First-principles data

La2Ir4RhGe3 (P-4m2)
functional: r2SCAN
lattice constant a: 4.249 Å
lattice constant c: 10.35 Å

SrZnBiF (P4/nmm), Te replacing Bi (Te_Bi), 1 out of 8
functional: r2SCAN
lattice constant a: 4.433 Å
lattice constant c: 9.284 Å
mean distance from the doped site to its 4 nearest neighbours: 2.861 Å
change in volume per atom: 0.132 %

Pt7Ni5 (P2/m)
functional: r2SCAN
lattice constant a: 5.386 Å
lattice constant b: 3.786 Å
lattice constant c: 8.444 Å

TaCoNiAl (F-43m), Nb replacing Ta (Nb_Ta), 1 out of 8
functional: PBEsol
lattice constant a: 5.902 Å
mean distance from the doped site to its 8 nearest neighbours: 2.563 Å
change in volume per atom: 0.200 %